Simulation summary

Formula	Symmetry	System	Functional	Remark	Maximum zone-center phonon frequency (no LO-TO splitting) [cm^-1]
Lu₃AlN	Pm-3m, #221	-	DFT (PBEsol)	without LO-TO splitting	469
Hf2S	P63/mmc	+1.2% biaxial strain in the (10-10) plane	DFT (PBEsol)	without LO-TO splitting	314
MgPd₃Ag₂	P-3m1, #164	-	DFT (PBEsol)	without LO-TO splitting	254
ZrCu₂Ni₂Ga	Imm2, #44	under biaxial strain of +1% in the (001) plane, other dimensions fixed	DFT (PBEsol)	without LO-TO splitting	360
ordered Sr₂Al₀.₅Ga₁.₅O₅	Fmm2, #42	-	DFT (PBEsol)	without LO-TO splitting	725
LuCaPO	R-3m, #166	-	r2SCAN meta-GGA	without LO-TO splitting	538
FrPtF₆	R-3m, #166	(0001)-plane biaxial strain: +1%	HSE03	doubtful: the run may have ended in a false, metastable or unconverged electronic or spin state; without LO-TO splitting	653
MgCd₂Te₃	P3m1, #156	-	DFT (PBEsol)	without LO-TO splitting	270
ScPt6In	P4/mmm	-	PET-OMat-S (machine-learned potential)	without LO-TO splitting	238
CoPt2Al4	R-3m	+1.2% biaxial strain in the (0001) plane	DFT (PBEsol)	without LO-TO splitting	348
InAl₅PAs₅	Pmm2, #25	at p = 2 GPa	DFT (PBEsol)	without LO-TO splitting	421
ordered In₀.₅Al₀.₅P₀.₇₅As₀.₂₅	R3m, #160	(0001)-plane biaxial strain: -1.5%	r2SCAN meta-GGA	without LO-TO splitting	445
RbKCd2As2	P-3m1	on the lattice of RbKCd2P2	r2SCAN meta-GGA	without LO-TO splitting	230
CuCd₂As₂O₈	P-1, #2	-	r2SCAN meta-GGA	without LO-TO splitting	851
Hf₃Zn₂In	P4/mmm, #123	uniaxial strain ε = -0.5% along [001]	HSE06 hybrid DFT	without LO-TO splitting	181
ordered Ga₀.₇₅Al₀.₂₅As₀.₅Sb₀.₅	R3m, #160	uniaxial strain ε = -1% along [1-100]	MACE-MPA-0 (machine-learned potential)	without LO-TO splitting	336